Cu3SbTe3W (space group R3m); r2SCAN meta-GGA; crystallographic density D_x: 7.15 g/cc; ΔE vs. competing phases: 52 meV/atom; cohesive energy: 3.66 eV atom⁻¹
Ag2AsBiNi2O12V2 (space group C2/c); r2SCAN+U; crystallographic density D_x: 5.96 g/cc; ΔE vs. competing phases: 19 meV/atom